{"formula": "triclinic Bi3As5O12", "sg": "P1, no. 1", "xc": "SevenNet-0+D3(BJ) (machine-learned potential)", "volume [Å³/atom]": 16.3}
{"formula": "tetragonal RuCuBaAs2", "sg": "I-4m2, no. 119", "case": "+1% [001] uniaxial strain", "xc": "SevenNet-0 (machine-learned potential)", "energy relative to the unstrained cell [meV/atom]": 0.182, "uniaxial stress, positive in tension [GPa]": 0.277}
{"formula": "orthorhombic ZrGeO4", "sg": "Pmma, no. 51", "xc": "GGA-PBEsol", "formation energy [eV/atom]": -2.54}
{"formula": "GaS", "case": "sheet, uniaxial strain of +1.6% parallel to the shortest primitive vector", "xc": "HSE06@PBE", "electron affinity [eV]": 3.37}
{"formula": "rhombohedral Mn2BiSbO6", "sg": "R3, no. 146", "case": "collinear AFM, moments changing sign from one (0001) plane to the next", "xc": "SCAN", "remark": "doubtful: it includes the strain energy of another functional's geometry", "energy relative to the ferromagnetic start [meV per Mn atom]": 68.43}
{"formula": "tetragonal AlSc4N5", "sg": "I4/mmm, no. 139", "case": "at a pressure of 7.5 GPa", "xc": "HSE", "calculated band gap [eV]": 1.00}
{"formula": "Ti2N2O", "sg": "Cmc21", "case": "+1% uniaxial strain along [100]", "xc": "GGA-PBEsol", "energy relative to the unstrained cell [meV/atom]": 0.527, "uniaxial stress, positive in tension [GPa]": 1.101}
{"formula": "trigonal Sc2Ge2S5", "sg": "P-3m1, no. 164", "xc": "DFT-LDA", "mean electron effective mass [m_e]": 0.35}
{"formula": "monoclinic InB5N6", "sg": "Cm, no. 8", "xc": "rev-vdW-DF2", "mean electron effective mass [m_e]": 0.63}
{"formula": "hexagonal HfC", "sg": "P6_3mc, no. 186", "xc": "revPBE", "volume [Å³/atom]": 16.1}
{"formula": "orthorhombic Fe2BaP2I2", "sg": "Immm, no. 71", "case": "-0.5% [100] uniaxial strain", "xc": "MACE-MPA-0 (machine-learned potential)", "remark": "doubtful: it relaxed to a cell whose proportions differ from the given one's by over 8%", "energy relative to the unstrained cell [meV/atom]": 0.106, "uniaxial stress, positive in tension [GPa]": -0.243}
{"formula": "cubic CdAuY6", "sg": "Pm-3, no. 200", "case": "at a pressure of 6 GPa", "xc": "PW91", "density of states within about 0.2 eV of the Fermi level [states/eV per atom]": 1.400}
{"formula": "rock-salt HfN", "sg": "Fm-3m, no. 225", "xc": "GGA-PBE", "bulk modulus [GPa]": 270, "experiment": "bulk modulus 306 GPa (rock salt, from single-crystal elastic constants)"}
{"formula": "ScTaInC", "sg": "P3m1", "case": "P3m1 order with 17% unlike pairs", "xc": "SCAN", "density of states within about 0.4 eV of the Fermi level [states/eV per atom]": 0.329}
{"formula": "trigonal Ge3Si5", "sg": "P3m1, no. 156", "case": "[1-100], [11-20] shear strain component = +1.8%", "xc": "GGA-PBE", "energy relative to the unstrained cell [meV/atom]": 1.311, "shear stress [GPa]": 1.081}
{"formula": "TaVH", "sg": "Cm", "case": "-1% biaxial strain in the (001) plane", "xc": "GGA-PBEsol", "lattice constant a [Å]": 4.552, "lattice constant b [Å]": 3.185, "lattice constant c [Å]": 4.558, "density [g/cm³]": 11.70, "mean distance to the nearest neighbour [Å]": 1.824, "shortest distance from H to its first shell of neighbours [Å]": 1.772}